Calculated properties

r2SCAN run on NaLa(SO4)2 (space group P-1) finished: incompressibility = 68 GPa